Computed values

Crystal & Symmetry & Case & Functional & Remark & Surface energy γ [J/m2] & experimental value \\
\hline
Li2CdZnP2 (11-20) surface & R3m, no. 160 & film thickness 6.3 Å & MACE-MPA-0 (machine-learned potential) & - & 0.55 & - \\
Co2PtAl (100) surface & I4/mmm, no. 139 & film thickness 5.5 Å & PBEsol & - & 2.40 & - \\
MgO (110) surface & - & film thickness 9.0 Å & LDA & - & 2.71 & MgO (Fm-3m): mean surface energy = 1 J/m² (298 K) \\
TiMoSi2 (010) surface & P21/m, no. 11 & film thickness 7.9 Å & PET-OMat-S (machine-learned potential) & - & 1.86 & - \\
L12 Ag3Au (111) surface & Pm-3m, no. 221 & film thickness 7.2 Å & PW91 & doubtful: it includes the strain energy of another functional's geometry & 0.78 & - \\
4H-Ag & P63/mmc & (0001) surface, 7.2 Å film & MACE-MPA-0 (machine-learned potential) & - & 0.70 & Ag (Fm-3m): mean surface energy = 1.14 J/m² \\
TiNbRuAl2 (110) surface & I4mm, no. 107 & film thickness 8.7 Å & PET-OMat-S (machine-learned potential) & - & 1.71 & - \\
α-LiGaO2 & R-3m & (11-20) surface, 8.7 Å film & PBE & doubtful: it includes the strain energy of another functional's geometry & 1.47 & - \\